formula  symmetry  observed  theory  remark  E_form [eV/atom]
BaAl4Ge2Si  P4/mmm  -  SevenNet-l3i5 (machine-learned potential)  doubtful: it relaxed to a cell whose proportions differ from the given one's by over 8%  -0.20
rock-salt InP  Fm-3m  InP (F-43m): formation enthalpy -0.46 eV/atom (298 K)  PBEsol  -  -0.03